F-43m 3C-SiC with V impurities filling 6.25% of the Si sites (N_V = 3.0×10²¹ cm⁻³), ordered doping, neutral -42m-symmetry centers, lattice parameters constrained to undoped r2SCAN values, excluding spin-orbit coupling by HSE06 on r2SCAN geometries (remark: not checked against measurements; another form is close in energy, and other methods may prefer it) => mean energy of the second-lowest majority-spin V d level in the conduction band (above the valence band edge) 4.68 eV, bottom of the second-lowest majority-spin V d level in the conduction band (above the valence band edge) 4.45 eV, top of the second-lowest majority-spin V d level in the conduction band (above the valence band edge) 5.05 eV, filling of the second-lowest majority-spin V d level in the conduction band 0.0 %, share on V of the second-lowest majority-spin V d level in the conduction band 45 %